Simulation summary

Q: What does r2SCAN meta-GGA give for tetragonal BCaN₃Sr₂ [P4/mmm, tetragonal]?
A: The average phonon frequency of the Sr atoms is 145 cm-1, the average phonon frequency of the Ca atoms is 166 cm-1, the average phonon frequency of the B atoms is 759 cm-1 and the average phonon frequency of the N atoms is 432 cm-1.

Task: estimate the r2SCAN meta-GGA result for hexagonal DyH₃O₃ [P6₃/m, hexagonal].
Answer: ν of the strongest IR band 148 cm-1, intensity of the strongest IR band 1320 km/mol, total IR intensity 2994 km/mol and highest polar longitudinal optical phonon frequency 3803 cm-1

Task: estimate the r²SCAN+rVV10 result for monoclinic GeO₆Pt₂ [C2/m, monoclinic] (calculated at 600 K).
Answer: median heat-carrier speed in the least thermally conductive direction 1.3 km/s and median lifetime of phonons carrying heat along the worst-conducting direction 21 ps

Q: What does r²SCAN+rVV10 give for hexagonal BaOTeZn [P6₃mc, hexagonal]?
A: The rms displacement of Te along c at 298 K is 0.095 Å and the u_rms of Te perpendicular to c at 298 K is 0.101 Å.

Task: estimate the r²SCAN with spin–orbit coupling result for p-type carriers in albite (AlNaO₈Si₃) (remark: The holes are so heavy that they may hop rather than move in bands, which the calculation assumes).
Answer: Seebeck coefficient α for a doping density of 1e+18/cm³ at 900 K 813 μV/K, Seebeck coefficient α for a doping density of 1e+19/cm³ at 900 K 615 μV/K, Seebeck coefficient α for a doping density of 1e+20/cm³ at 900 K 416 μV/K and Seebeck coefficient α for a doping density of 1e+21/cm³ at 900 K 216 μV/K

Q: What does r2SCAN meta-GGA give for Th6Mn23-type Co₂₃Hf₆?
A: The rate of change of the top mode's frequency with pressure is 3.7 cm-1/GPa, the Grüneisen parameter of the highest-frequency mode is 2.04, the minimum mode Grüneisen parameter γ_min (ω ≥ 50 cm-1) is 0.99 and the K0 is 182 GPa.

Task: estimate the r²SCAN and r²SCAN+rVV10 result for trigonal MoS₆W₂ [P3m1, trigonal] (remark: signs depend on the cell's orientation).
Answer: lattice contribution to the linear electro-optic coefficient r51 -0.01 pm/V, lattice contribution to the linear electro-optic coefficient r22 0.04 pm/V, lattice contribution to the linear electro-optic coefficient r33 -0.01 pm/V and lattice contribution to the linear electro-optic coefficient r13 0.00 pm/V

Q: What does r2SCAN meta-GGA give for BaSiO3 [P212121]?
A: The s11(0 K) is 9.48 1/TPa, the s22(0 K) is 12.4 1/TPa, the s33(0 K) is 15.2 1/TPa, the s12(0 K) is -3.38 1/TPa, the s13(0 K) is -2.11 1/TPa and the s23(0 K) is -4.47 1/TPa.

Q: What does HSE06 with spin–orbit coupling give for monoclinic Se₂Te [C2, monoclinic]?
A: The intrinsic conductivity per unit relaxation time (σ/τ) at T = 600 K is 0.00028 ×10¹⁸ per Ω m s and the intrinsic conductivity per unit relaxation time (σ/τ) at T = 900 K is 0.017 ×10¹⁸ per Ω m s.

Task: estimate the r2SCAN meta-GGA result for monoclinic AgScSe₃Sr [P2₁/m, monoclinic] (calculated at 300 K).
Answer: 50% thermal conductivity accumulation frequency at 100 nm grain size 39 cm-1 and 90% thermal conductivity accumulation frequency at 100 nm grain size 180 cm-1

Task: estimate the r2SCAN meta-GGA result for trigonal GdLi₃P₂ [P3̄m1, trigonal] (calculated at 600 K).
Answer: phonon thermal conductivity 2.1 W m⁻¹ K⁻¹, monoisotopic lattice thermal conductivity 2.1 W m⁻¹ K⁻¹, lattice thermal conductivity of a polycrystal with 100 nm grains 1.7 W m⁻¹ K⁻¹, lattice contribution to the thermal diffusivity 0.86 mm²/s, isochoric volumetric heat capacity 2.42 MJ/(m³ K) and specific-heat-weighted anharmonic phonon linewidth in percent of frequency 6.3

Task: estimate the r2SCAN meta-GGA result for monoclinic Ca₂LaO₆Sb [Pc, monoclinic].
Answer: Sb–O nearest-neighbor distance 1.98 Å, Ca–O nearest-neighbor distance 2.26 Å and La–O nearest-neighbor distance 2.39 Å